Ti(CH$_3$C(CH$_2$)CH$_3$)I3 adsorbed on a (110)-oriented, aluminum-terminated Al$_3$Ti substrate
functional: rev-vdW-DF2
remark: this method missed its lab check; some starts fell apart, so it may be short-lived
formation energy (against Ti(s), CH4(g), HI(g) and H2(g)): -2.51 eV

SiHF2 adsorbed on Si-terminated Mo3Si(110)
functional: rev-vdW-DF2
remark: this method missed its lab check
formation energy (against HF(g), SiH4(g) and H2(g)): -3.48 eV

Mo(cyclo[CCHCHCHCHCH])(C6H6) adsorbed on Si-terminated Mo5Si3(110)
functional: r²SCAN+rVV10//rev-vdW-DF2
remark: the same calculation in rev-vdW-DF2 missed its lab check
formation energy (against Mo(s), CH4(g) and H2(g)): 13.32 eV

SiHCl on Si-terminated CoSi$_2$(111)
functional: RPBE//rev-vdW-DF2
remark: the same calculation in rev-vdW-DF2 missed its lab check; some starts fell apart, so it may be short-lived
formation energy (against SiH4(g), HCl(g) and H2(g)): -1.17 eV

HfNI2 adsorbed on Hf/N-terminated HfN(100)
functional: rev-vdW-DF2
remark: this method missed its lab check; the program warned about an electronic state
formation energy (against Hf(s), HI(g), NH3(g) and H2(g)): -5.50 eV

MoI$_2$(ads) on β-Mo$_2$N(001) (Mo/N-term.)
functional: RPBE//rev-vdW-DF2
remark: the same calculation in rev-vdW-DF2 missed its lab check; the program warned about an electronic state
formation energy (against Mo(s), HI(g) and H2(g)): -1.95 eV

RuO(PhEt) adsorbed on Ru(10-11), PhEt: ethylbenzene
functional: optB88-vdW//rev-vdW-DF2
remark: the same calculation in rev-vdW-DF2 missed its lab check
formation energy (against Ru(s), CH4(g), H2O(g) and H2(g)): 5.49 eV

NBN on Mo(321)
functional: RPBE//rev-vdW-DF2
remark: the same calculation in rev-vdW-DF2 missed its lab check
formation energy (against NH3(g), BH3(g) and H2(g)): -2.56 eV

cyclo[CCHCHCHCH] adsorbed on Al-terminated γ-TiAl(110)
functional: optB88-vdW//rev-vdW-DF2
remark: the same calculation in rev-vdW-DF2 missed its lab check
formation energy (against CH4(g) and H2(g)): 5.81 eV

interstitial O in a non-crystalline In-Ga-Zn mixed oxide (In:Ga:Zn = 3:1:1 by moles of metal), at a site where it rests at charge 0 as a peroxide ion, with O bonded to In at 2.26 Å, In at 2.29 Å, In at 2.31 Å, and O bonded to In at 2.27 Å, In at 2.28 Å, Fermi level at the conduction band minimum, against ½O2
functional: HISS
remark: a learned potential made the glass; not checked against measurements, and a related check on crystals missed; one site in one model
formation energy (charge 0): 0.52 eV
formation energy (charge -2): -0.58 eV

CH$_3$CH_ad on N-term. ε-TaN(10-11)
functional: optB88-vdW//rev-vdW-DF2
remark: the same calculation in rev-vdW-DF2 missed its lab check
formation energy (against CH4(g) and H2(g)): 0.53 eV

NbC (Fm-3m, no. 225), point defect V$_{Nb}^{0}$
functional: RPBE on r²SCAN geometries
remark: not checked against measurements; the ideal crystal is unstable in this method
formation energy (against bulk Nb): 4.22 eV

CH$_3$C(O)NCH on Ni(111)
functional: RPBE//rev-vdW-DF2
remark: the same calculation in rev-vdW-DF2 missed its lab check
formation energy (against CH4(g), NH3(g), H2O(g) and H2(g)): 5.05 eV

F occupying the oxygen site in a-InGaZnO$_4$ cooled from the melt at 3 K/ps, O site, original bond lengths Zn–O 2.02 Å, In–O 2.07 Å, Zn–O 2.10 Å, In–O 2.12 Å, E$_F$ at the CBM, referenced to ½F$_2$ and ½O$_2$
functional: DFT-r2SCAN
remark: a learned potential made the glass; not checked against measurements; one site in one model
formation energy (charge +1): -1.20 eV

BHCl on Rh(111)
functional: optB88-vdW//rev-vdW-DF2
remark: the same calculation in rev-vdW-DF2 missed its lab check
formation energy (against BH3(g), HCl(g) and H2(g)): -2.38 eV

AlCl3F adsorbed on Al-terminated RuAl(100)
functional: rev-vdW-DF2
remark: this method missed its lab check
formation energy (against Al(s), HCl(g), HF(g) and H2(g)): -7.96 eV

peroxide-type STH defect (q = +2) in a-InGaZnO (In/Ga/Zn = 4/1/1), location: within a few Å of O (VBM site), original bonds: In 2.05 Å, In 2.11 Å, In 2.15 Å, Fermi level: CBM, reference: defect-free film
functional: HISS
remark: a learned potential made the glass; not checked against measurements, and a related check on crystals missed; one site in one model
formation energy (charge +2): 3.62 eV

near-interface oxygen vacancy in a-HfO$_2$/a-InGa$_3$Zn$_2$O$_8$, distance to interface 1 = 5.0 Å, in a-InGa$_3$Zn$_2$O$_8$, neighbors 2 × Ga, 1 × Zn, E$_F$ − E$_{VBM}$(a-InGa$_3$Zn$_2$O$_8$) = 0, μ from the O$_2$ molecule
functional: DFT-r2SCAN
remark: one site in one model; includes a wider rearrangement of the stack; a lower structure may be missing; not checked against measurements
formation energy (charge +2): -1.32 eV

ScCp2 adsorbed on Al/Sc-terminated Al3Sc(111)
functional: RPBE//rev-vdW-DF2
remark: the same calculation in rev-vdW-DF2 missed its lab check
formation energy (against Sc(s), CH4(g) and H2(g)): 10.76 eV

substitutional F on the O site in amorphous In-Ga-O (In:Ga = 2:1), O site with d(O–Ga) = 1.83 Å and d(O–In) = 2.03, 2.11 Å in the defect-free cell, ε$_F$ at CBM, μ = ½E(F$_2$) and ½E(O$_2$)
functional: HSE06 (relaxed in HSE06)
remark: a learned potential made the glass; not checked against measurements; one site in one model; the ion has left its site, so it's more like an interstitial near a neutral vacancy
formation energy (charge -1): 0.95 eV

peroxide-type STH defect (q = +2) in a-InGaZnO (In/Ga/Zn = 2/1/2), avg. of sites at the VB top, E$_F$ at the CB bottom, vs. perfect film
functional: DFT-HSE06
remark: a learned potential made the glass; not checked against measurements, and a related check on crystals missed
formation energy (charge +2): 3.02 eV

water molecule taken up intact or as two OH groups by an amorphous oxide of indium, gallium and zinc in the atomic ratio 1:3:2, at a site beside a void where it rests at charge 0 as two hydroxyls, with O bonded to Ga at 1.86 Å, Zn at 1.94 Å, and O bonded to Ga at 1.87 Å, Fermi level at the conduction band minimum, against water vapour
functional: DFT-r2SCAN
remark: a learned potential made the glass; not checked against measurements, and a related check on crystals missed; without dispersion; one site in one model
formation energy (charge 0): -1.32 eV

substitutional F on the O site in amorphous In-Zn-O (In:Zn = 1:2), at an O site originally bonded to Zn at 1.95 Å, In at 2.15 Å, In at 2.23 Å, Zn at 2.46 Å, In at 2.48 Å, Fermi level at the conduction band minimum, against ½F2 and ½O2
functional: HISS
remark: a learned potential made the glass; not checked against measurements; one site in one model
formation energy (charge +1): -1.08 eV
formation energy (charge -1): 1.39 eV

adsorbed CH$_2$NH$_2$ on the Si-terminated (011) facet of IrSi (axes chosen so that b < a < c)
functional: rev-vdW-DF2
remark: this method missed its lab check
formation energy (against CH4(g), NH3(g) and H2(g)): 0.23 eV

adsorbed Ti(CH$_2$)(CH$_3$) on N/Ti-terminated TiN(100)
functional: rev-vdW-DF2
remark: this method missed its lab check
formation energy (against Ti(s), CH4(g) and H2(g)): 1.82 eV

O vacancy near the interface of Hf$_{0.5}$Zr$_{0.5}$O$_2$/SiO$_2$ on Si(001), 2.8 Å into the amorphous Hf0.5Zr0.5O2 from interface 3, the second interface of SiO2 with Hf0.5Zr0.5O2, at a site bonded to 1 Hf + 3 Zr, Fermi level at the VBM of Si, against O2 molecules
functional: HISS
remark: one site in one model; the defect moves or rebonds away from this site; a lower structure may be missing; not checked against measurements
formation energy (charge +2): 4.75 eV

a-Ga-Zn-O (Ga:Zn = 2:1) containing an H_i defect, mean over sites, E$_F$ = E$_c$, versus ½H$_2$
functional: HSE06 (relaxed in HSE06)
remark: a learned potential made the glass; not checked against measurements
formation energy (charge +1): -0.03 eV
formation energy (charge -1): 0.26 eV
formation energy (charge -1, counting only the hydride at -1): 0.49 eV

adsorbed CHOH on Al/Co-terminated CoAl(110)
functional: rev-vdW-DF2
remark: this method missed its lab check; some starts fell apart, so it may be short-lived
formation energy (against CH4(g), H2O(g) and H2(g)): 1.24 eV

adsorbed cyclo[CH$_2$CH$_2$CH$_2$CHCHCH] on the Si-terminated tetragonal WSi$_2$(112) surface
functional: r²SCAN+rVV10//rev-vdW-DF2
remark: the same calculation in rev-vdW-DF2 missed its lab check
formation energy (against CH4(g) and H2(g)): 4.95 eV

V_O in a-In$_2$O$_3$, mean over sites, E$_F$ = E$_c$, versus ½O$_2$
functional: DD-PBE0
remark: a learned potential made the glass; not checked against measurements; some of its traps are shallow in r2SCAN, and may ionise in a larger cell
formation energy (charge 0): 3.24 eV

Cu (Fm-3m, no. 225), point defect V$_{Cu}$
functional: RPBE
remark: the same calculation in r2SCAN missed its lab check on diffusion in compounds, but not in pure metals
formation energy: 0.99 eV

an O vacancy near the interface of amorphous Al2O3 on amorphous SiO2, 5.9 Å into the amorphous SiO2 from interface 2, at a site bonded to 2 Si, Fermi level at the VBM of amorphous Al2O3, against O2 molecules
functional: HISS
remark: one site in one model; not checked against measurements
formation energy (charge 0): 5.63 eV